Crystal & Symmetry & Theory & Result \\
\hline
rhombohedral Sr$_2$Pt$_7$ & R$\bar{3}$m, No. 166 & r2SCAN & electrons per atom (filled shells, Pt 5d) 9.1; band centre from the Fermi level (filled shells, Pt 5d) -3.12 eV \\
rhombohedral Li$_2$HgZnCl$_6$ & R3, No. 146 & r2SCAN shifted to the HSE06 gap & onset of direct absorption at 1 per μm 3.75 eV; theoretical onset above band gap 0.18 eV; onset of direct absorption at 10 per μm 4.28 eV; direct absorption at 589 nm 0.00 per μm; efficiency of an ideal solar cell 0.5 μm thick by direct absorption 0.6 % \\